Calculated properties

crystal & system & functional & remark & result \\
\hline
bare silicon (001) wafer surface, 2×1 reconstructed & reaction GeH4(g) → GeH3* + H* (dissociative adsorption) at neighbouring atoms of two dimers in one row (bare Si and bare Si), 2.36 nm² supercell & transition-state theory on rev-vdW-DF2//r2SCAN+rVV10 & r2SCAN+rVV10 missed its lab check on barriers & log10 of the rate constant in s⁻¹ from the adsorbed state at 800 °C 11.1; log10 of the rate constant in s⁻¹ from the adsorbed state at 1000 °C 11.3 \\
Si(001)-(2×1) with SB steps having rebonded edges and H passivation away from the reaction site & reaction CH3* + H* → CH4(g) (recombinative desorption) at the two atoms of the upper terrace's last dimer (Ge-CH3 and Ge-H), 4.73 nm² supercell & transition-state theory on RPBE//r2SCAN+rVV10 & r2SCAN+rVV10 missed its lab check on barriers & log10 of k in 1/s for the activated step at a temperature of 400 °C -2.4; log10 of k in 1/s for the activated step at a temperature of 600 °C 1.3; log10 of k in 1/s for the activated step at a temperature of 800 °C 3.6; log10 of k in 1/s for the activated step at a temperature of 1000 °C 5.1 \\
a-SiO2 surface at a coverage of 4.1 Si-CH3 nm⁻² & etch step (*O)2Si(CH3)2 + HF(g) + H2O(g) → (*O)SiF(CH3)2 + *OH + H2O(g) (HF breaking the Si-O back bond, with H2O as the proton's relay), central Si with r(Si–O) = 1.64, 1.65 Å and r(Si–C) = 1.84, 1.85 Å before reaction, scissile bond 1.65 Å, A_cell = 1.45 nm² & transition-state theory on r2SCAN+rVV10 & this method missed its lab check on barriers; a lower adsorbed state, with the proton already passed, may exist; may include the release of crowding strain; one patch of a glass that a learned potential made; one site of one small amorphous model & log10 of the rate constant in s⁻¹ for reaction from the adsorbed state at 25 °C -9.2; log10 of the rate constant in s⁻¹ for reaction from the adsorbed state at 250 °C -0.7; log10 of the rate constant in s⁻¹ for reaction from the adsorbed state at 600 °C 3.7 \\